First-principles data

Formula  System  Method  Remark  Effective coordination number of Bi  Largest displacement of Bi from its ideal site [Å]  Mean bond length of Na [Å]  Shortest bond of Na [Å]  Effective coordination number of Na  Largest displacement of Na from its ideal site [Å]
perovskite (SrHfO3)_8 cell with Bi occupying 1 and Na occupying 1 of the Sr positions  relaxed to zero stress, lowest-energy configuration sampled, SG P1  r²SCAN+rVV10  not checked against measurements; functionals give different space groups  5.4  0.38  2.597  2.391  5.7  0.13